Relaxed structures from a DFT study of Zr(CH3C(CH2)CH3)I3 adsorbed on Al-terminated D023-ZrAl3(110)

They can include metastable forms and reference structures, such as a clean host or a free molecule. Learned potentials proposed many of the starting structures, and made any amorphous part.

A slab (Al66C4H8I3Zr19), relaxed in rev-vdW-DF2 with the first 48 atoms held:
100
Lattice="12.1265 0 0 -0.2084 12.1247 0 0 0 27.5" pbc="T T F"
Al 6.063 0 6
Al 0.993 1.01 6
Al 8.05 2.021 6
Al 2.979 3.031 6
Al 10.036 4.042 6
Al 4.966 5.052 6
Al -0.104 6.062 6
Al 6.952 7.073 6
Al 1.882 8.083 6
Al 8.938 9.094 6
Al 3.869 10.104 6
Al 10.925 11.114 6
Al 3.529 0.505 7.417
Zr 10.662 1.439 7.417
Zr 5.437 2.602 7.417
Al 0.444 3.537 7.417
Al 7.502 4.546 7.417
Zr 2.508 5.481 7.417
Zr 9.41 6.644 7.417
Al 4.416 7.579 7.417
Al 11.474 8.588 7.417
Zr 6.481 9.523 7.417
Zr 1.256 10.685 7.417
Al 8.389 11.62 7.417
Al 6.063 0 8.834
Al 0.993 1.01 8.834
Al 8.05 2.021 8.834
Al 2.979 3.031 8.834
Al 10.036 4.042 8.834
Al 4.966 5.052 8.834
Al -0.104 6.062 8.834
Al 6.952 7.073 8.834
Al 1.882 8.083 8.834
Al 8.938 9.094 8.834
Al 3.869 10.104 8.834
Al 10.925 11.114 8.834
Zr 3.451 0.581 10.25
Al 10.584 1.516 10.25
Al 5.515 2.525 10.25
Zr 0.522 3.46 10.25
Zr 7.423 4.623 10.25
Al 2.43 5.558 10.25
Al 9.488 6.567 10.25
Zr 4.495 7.502 10.25
Zr 11.396 8.665 10.25
Al 6.403 9.599 10.25
Al 1.334 10.608 10.25
Zr 8.467 11.543 10.25
Al 1.878 8.089 11.541
Al 6.06 0 11.58
Al 8.044 2.025 11.559
Al 10.04 4.048 11.601
Al 12.019 6.061 11.638
Al 3.868 10.11 11.579
Al 1.003 1.031 11.722
Al 2.955 3.015 11.72
Al 4.965 5.05 11.684
Al 6.949 7.052 11.709
Al 8.955 9.098 11.691
Al 10.924 11.118 11.678
Zr 10.636 1.459 13.031
Zr 5.431 2.583 13.037
Zr 2.498 5.503 13.027
Zr 6.468 9.526 13.019
Zr 1.267 10.686 13.044
Zr 9.438 6.638 13.092
Al 8.46 11.544 13.35
Al 3.45 0.577 13.436
Al 0.452 3.52 13.388
Al 7.426 4.614 13.382
Al 4.521 7.498 13.422
Al 11.428 8.649 13.427
Al 8.017 1.997 14.199
Al 1.942 8.112 14.154
Al 3.887 10.108 14.224
Al 5.855 12.107 14.23
Al 9.975 4.031 14.343
Al 0.98 1.058 14.549
Al 2.931 3.039 14.541
Al 4.939 5.016 14.47
Al -0.024 6.04 14.462
Al 8.848 9.078 14.512
Al 10.954 11.169 14.488
Al 6.972 7.096 14.621
H 1.233 6.272 16.344
Zr 10.008 6.745 16.297
C 0.19 6.082 16.647
H 0.979 8.755 16.639
I 9.525 9.726 17.045
I 9.645 3.844 17.066
H 0.155 5.073 17.083
I 7.083 6.736 17.313
C 11.817 7.22 17.485
C 0.641 8.387 17.624
H 0.171 9.238 18.139
H 1.543 8.1 18.197
H 10.06 6.428 18.628
C 11.098 6.839 18.769
H 11.612 6.031 19.322
H 10.973 7.715 19.419

A slab (Al66C4H8I3Zr19), relaxed in rev-vdW-DF2 with the first 48 atoms held:
100
Lattice="12.1265 0 0 -0.2084 12.1247 0 0 0 27.5" pbc="T T F"
Al 6.063 0 6
Al 0.993 1.01 6
Al 8.05 2.021 6
Al 2.979 3.031 6
Al 10.036 4.042 6
Al 4.966 5.052 6
Al -0.104 6.062 6
Al 6.952 7.073 6
Al 1.882 8.083 6
Al 8.938 9.094 6
Al 3.869 10.104 6
Al 10.925 11.114 6
Al 3.529 0.505 7.417
Zr 10.662 1.439 7.417
Zr 5.437 2.602 7.417
Al 0.444 3.537 7.417
Al 7.502 4.546 7.417
Zr 2.508 5.481 7.417
Zr 9.41 6.644 7.417
Al 4.416 7.579 7.417
Al 11.474 8.588 7.417
Zr 6.481 9.523 7.417
Zr 1.256 10.685 7.417
Al 8.389 11.62 7.417
Al 6.063 0 8.834
Al 0.993 1.01 8.834
Al 8.05 2.021 8.834
Al 2.979 3.031 8.834
Al 10.036 4.042 8.834
Al 4.966 5.052 8.834
Al -0.104 6.062 8.834
Al 6.952 7.073 8.834
Al 1.882 8.083 8.834
Al 8.938 9.094 8.834
Al 3.869 10.104 8.834
Al 10.925 11.114 8.834
Zr 3.451 0.581 10.25
Al 10.584 1.516 10.25
Al 5.515 2.525 10.25
Zr 0.522 3.46 10.25
Zr 7.423 4.623 10.25
Al 2.43 5.558 10.25
Al 9.488 6.567 10.25
Zr 4.495 7.502 10.25
Zr 11.396 8.665 10.25
Al 6.403 9.599 10.25
Al 1.334 10.608 10.25
Zr 8.467 11.543 10.25
Al 6.062 -0.001 11.563
Al 8.049 2.022 11.578
Al 10.03 4.043 11.584
Al 12.007 6.072 11.558
Al 1.885 8.084 11.577
Al 3.867 10.102 11.611
Al 1.005 1.015 11.697
Al 2.98 3.031 11.682
Al 4.979 5.074 11.718
Al 6.937 7.066 11.724
Al 8.945 9.108 11.728
Al 10.922 11.091 11.714
Zr 10.649 1.443 13.031
Zr 5.455 2.595 13.039
Zr 2.477 5.496 13.023
Zr 6.458 9.537 13.035
Zr 9.4 6.636 13.05
Zr 1.282 10.664 13.111
Al 11.372 8.649 13.321
Al 8.473 11.525 13.349
Al 3.483 0.573 13.376
Al 0.502 3.47 13.392
Al 7.421 4.62 13.429
Al 4.44 7.553 13.4
Al 6.1 0.012 14.208
Al 8.06 2.023 14.228
Al 10.024 4.032 14.228
Al 11.982 6.035 14.203
Al 1.869 8.016 14.3
Al 3.903 10.143 14.365
Al 2.996 3.064 14.458
Al 4.95 5.084 14.534
Al 6.897 7.076 14.54
Al 0.962 1.043 14.558
Al 10.957 11.223 14.601
Al 8.843 9.071 14.693
Zr 1.141 10.427 16.149
H 11.504 9.167 16.31
C 10.958 10.144 16.453
H 8.692 11.756 16.466
C 9.489 9.704 16.566
I 1.56 7.66 17.092
I 3.938 10.657 17.123
C 8.628 10.854 17.097
H 9.978 7.641 17.171
H 7.568 10.561 17.157
I 1.126 1.001 17.319
H 11.3 10.562 17.448
C 9.384 8.502 17.519
H 8.337 8.169 17.616
H 8.954 11.141 18.117
H 9.743 8.775 18.531

A slab (Al66C4H8I3Zr19), relaxed in rev-vdW-DF2 with the first 48 atoms held:
100
Lattice="12.1265 0 0 -0.2084 12.1247 0 0 0 27.5" pbc="T T F"
Al 6.063 0 6
Al 0.993 1.01 6
Al 8.05 2.021 6
Al 2.979 3.031 6
Al 10.036 4.042 6
Al 4.966 5.052 6
Al -0.104 6.062 6
Al 6.952 7.073 6
Al 1.882 8.083 6
Al 8.938 9.094 6
Al 3.869 10.104 6
Al 10.925 11.114 6
Al 3.529 0.505 7.417
Zr 10.662 1.439 7.417
Zr 5.437 2.602 7.417
Al 0.444 3.537 7.417
Al 7.502 4.546 7.417
Zr 2.508 5.481 7.417
Zr 9.41 6.644 7.417
Al 4.416 7.579 7.417
Al 11.474 8.588 7.417
Zr 6.481 9.523 7.417
Zr 1.256 10.685 7.417
Al 8.389 11.62 7.417
Al 6.063 0 8.834
Al 0.993 1.01 8.834
Al 8.05 2.021 8.834
Al 2.979 3.031 8.834
Al 10.036 4.042 8.834
Al 4.966 5.052 8.834
Al -0.104 6.062 8.834
Al 6.952 7.073 8.834
Al 1.882 8.083 8.834
Al 8.938 9.094 8.834
Al 3.869 10.104 8.834
Al 10.925 11.114 8.834
Zr 3.451 0.581 10.25
Al 10.584 1.516 10.25
Al 5.515 2.525 10.25
Zr 0.522 3.46 10.25
Zr 7.423 4.623 10.25
Al 2.43 5.558 10.25
Al 9.488 6.567 10.25
Zr 4.495 7.502 10.25
Zr 11.396 8.665 10.25
Al 6.403 9.599 10.25
Al 1.334 10.608 10.25
Zr 8.467 11.543 10.25
Al 10.041 4.035 11.541
Al 6.066 0 11.58
Al 8.05 2.015 11.579
Al -0.101 6.064 11.637
Al 1.879 8.076 11.601
Al 3.874 10.1 11.559
Al 0.994 1.007 11.678
Al 2.963 3.027 11.69
Al 4.969 5.073 11.71
Al 6.952 7.075 11.685
Al 8.963 9.109 11.72
Al 10.915 11.094 11.722
Zr 10.651 1.439 13.044
Zr 5.45 2.599 13.019
Zr 9.419 6.621 13.027
Zr 6.486 9.542 13.037
Zr 1.282 10.666 13.031
Zr 2.48 5.487 13.092
Al 3.457 0.581 13.349
Al 0.49 3.475 13.425
Al 7.397 4.627 13.423
Al 4.492 7.511 13.383
Al 11.465 8.605 13.388
Al 8.468 11.548 13.436
Al 6.063 0.018 14.23
Al 8.031 2.017 14.224
Al 9.976 4.013 14.154
Al 3.901 10.128 14.199
Al 1.943 8.094 14.343
Al 0.963 0.956 14.491
Al 3.07 3.048 14.51
Al 11.941 6.085 14.46
Al 6.979 7.109 14.47
Al 8.987 9.086 14.541
Al 10.938 11.067 14.549
Al 4.946 5.029 14.623
Zr 1.905 5.377 16.295
H 10.682 5.862 16.342
H 10.93 3.375 16.633
C 11.726 6.047 16.644
I 2.375 2.388 17.037
H 11.766 7.055 17.081
I 2.277 8.277 17.065
I 4.827 5.374 17.317
C 0.094 4.906 17.482
C 11.267 3.742 17.619
H 11.732 2.89 18.134
H 10.364 4.032 18.189
H 1.848 5.699 18.628
C 0.811 5.285 18.767
H 0.295 6.09 19.322
H 0.938 4.408 19.416

A slab (Al66C4H8I3Zr19), relaxed in rev-vdW-DF2 with the first 48 atoms held:
100
Lattice="12.1265 0 0 -0.2084 12.1247 0 0 0 27.5" pbc="T T F"
Al 6.063 0 6
Al 0.993 1.01 6
Al 8.05 2.021 6
Al 2.979 3.031 6
Al 10.036 4.042 6
Al 4.966 5.052 6
Al -0.104 6.062 6
Al 6.952 7.073 6
Al 1.882 8.083 6
Al 8.938 9.094 6
Al 3.869 10.104 6
Al 10.925 11.114 6
Al 3.529 0.505 7.417
Zr 10.662 1.439 7.417
Zr 5.437 2.602 7.417
Al 0.444 3.537 7.417
Al 7.502 4.546 7.417
Zr 2.508 5.481 7.417
Zr 9.41 6.644 7.417
Al 4.416 7.579 7.417
Al 11.474 8.588 7.417
Zr 6.481 9.523 7.417
Zr 1.256 10.685 7.417
Al 8.389 11.62 7.417
Al 6.063 0 8.834
Al 0.993 1.01 8.834
Al 8.05 2.021 8.834
Al 2.979 3.031 8.834
Al 10.036 4.042 8.834
Al 4.966 5.052 8.834
Al -0.104 6.062 8.834
Al 6.952 7.073 8.834
Al 1.882 8.083 8.834
Al 8.938 9.094 8.834
Al 3.869 10.104 8.834
Al 10.925 11.114 8.834
Zr 3.451 0.581 10.25
Al 10.584 1.516 10.25
Al 5.515 2.525 10.25
Zr 0.522 3.46 10.25
Zr 7.423 4.623 10.25
Al 2.43 5.558 10.25
Al 9.488 6.567 10.25
Zr 4.495 7.502 10.25
Zr 11.396 8.665 10.25
Al 6.403 9.599 10.25
Al 1.334 10.608 10.25
Zr 8.467 11.543 10.25
Al 6.054 0.015 11.555
Al 8.049 2.026 11.584
Al 10.037 4.041 11.58
Al -0.102 6.063 11.562
Al 1.885 8.085 11.611
Al 3.868 10.105 11.574
Al 1.015 1.02 11.712
Al 2.965 3.022 11.728
Al 4.973 5.066 11.722
Al 6.932 7.058 11.72
Al 8.937 9.092 11.68
Al 10.92 11.104 11.695
Zr 10.66 1.453 13.03
Zr 5.446 2.61 13.047
Zr 2.496 5.5 13.034
Zr 9.42 6.626 13.042
Zr 6.462 9.553 13.025
Zr 1.276 10.672 13.113
Al 0.539 3.454 13.348
Al 3.464 0.607 13.353
Al 7.43 4.624 13.427
Al 4.446 7.553 13.406
Al 11.404 8.639 13.378
Al 8.457 11.563 13.388
Al 6.091 0.041 14.2
Al 8.061 2.033 14.228
Al 10.038 4.029 14.233
Al 12.015 6.027 14.204
Al 3.927 10.126 14.285
Al 1.854 8.048 14.36
Al 4.963 5.098 14.536
Al 6.923 7.085 14.535
Al 8.903 9.076 14.454
Al 10.89 11.149 14.546
Al 0.905 0.979 14.627
Al 2.996 3.091 14.683
Zr 1.487 10.778 16.133
C 1.519 1.177 16.629
C 2.343 2.506 16.572
H 0.527 3.746 16.572
H 4.325 1.647 17.016
H 0.559 1.363 17.142
C 1.473 3.639 17.129
H 1.993 4.611 17.086
I 1.472 7.997 17.131
I 4.215 10.734 17.073
H 2.064 0.494 17.34
I 10.916 10.829 17.297
C 3.627 2.402 17.405
H 4.161 3.367 17.425
H 1.217 3.441 18.189
H 3.386 2.134 18.454

A slab (Al66C4H8I3Zr19), relaxed in rev-vdW-DF2 with the first 48 atoms held:
100
Lattice="12.1265 0 0 -0.2084 12.1247 0 0 0 27.5" pbc="T T F"
Al 6.063 0 6
Al 0.993 1.01 6
Al 8.05 2.021 6
Al 2.979 3.031 6
Al 10.036 4.042 6
Al 4.966 5.052 6
Al -0.104 6.062 6
Al 6.952 7.073 6
Al 1.882 8.083 6
Al 8.938 9.094 6
Al 3.869 10.104 6
Al 10.925 11.114 6
Al 3.529 0.505 7.417
Zr 10.662 1.439 7.417
Zr 5.437 2.602 7.417
Al 0.444 3.537 7.417
Al 7.502 4.546 7.417
Zr 2.508 5.481 7.417
Zr 9.41 6.644 7.417
Al 4.416 7.579 7.417
Al 11.474 8.588 7.417
Zr 6.481 9.523 7.417
Zr 1.256 10.685 7.417
Al 8.389 11.62 7.417
Al 6.063 0 8.834
Al 0.993 1.01 8.834
Al 8.05 2.021 8.834
Al 2.979 3.031 8.834
Al 10.036 4.042 8.834
Al 4.966 5.052 8.834
Al -0.104 6.062 8.834
Al 6.952 7.073 8.834
Al 1.882 8.083 8.834
Al 8.938 9.094 8.834
Al 3.869 10.104 8.834
Al 10.925 11.114 8.834
Zr 3.451 0.581 10.25
Al 10.584 1.516 10.25
Al 5.515 2.525 10.25
Zr 0.522 3.46 10.25
Zr 7.423 4.623 10.25
Al 2.43 5.558 10.25
Al 9.488 6.567 10.25
Zr 4.495 7.502 10.25
Zr 11.396 8.665 10.25
Al 6.403 9.599 10.25
Al 1.334 10.608 10.25
Zr 8.467 11.543 10.25
Al 6.064 0.006 11.582
Al 8.046 2.019 11.583
Al 10.043 4.04 11.56
Al -0.098 6.061 11.603
Al 1.884 8.079 11.609
Al 3.875 10.098 11.562
Al 0.987 1.002 11.683
Al 2.959 3.018 11.73
Al 4.964 5.058 11.683
Al 6.952 7.07 11.681
Al 8.959 9.104 11.723
Al 10.909 11.088 11.72
Zr 10.634 1.438 13.03
Zr 5.442 2.59 13.042
Zr 9.428 6.625 13.04
Zr 6.479 9.547 13.028
Zr 1.277 10.665 13.039
Zr 2.511 5.497 13.085
Al 0.477 3.48 13.326
Al 4.488 7.541 13.31
Al 3.437 0.605 13.447
Al 7.429 4.628 13.368
Al 11.463 8.598 13.428
Al 8.461 11.547 13.428
Al 6.059 0.007 14.235
Al 8.035 2.016 14.235
Al 10.008 4.02 14.207
Al 3.887 10.129 14.208
Al -0.099 6.011 14.34
Al 1.92 8.093 14.381
Al 0.938 0.979 14.451
Al 4.983 4.989 14.47
Al 6.995 7.144 14.507
Al 8.978 9.092 14.544
Al 10.928 11.071 14.536
Al 2.899 3.052 14.68
Zr 2.749 5.387 16.397
H 3.199 2.013 16.666
C 2.709 2.993 16.823
I 5.635 6.417 16.912
H 5.439 2.867 17.034
I 11.924 5.213 17.024
H 1.689 2.787 17.186
I 2.158 8.238 17.158
C 3.612 3.824 17.709
C 4.956 3.183 17.974
H 5.643 3.867 18.492
H 4.838 2.283 18.609
H 2.214 5.227 18.751
C 2.962 4.418 18.951
H 2.38 3.667 19.519
H 3.722 4.863 19.609
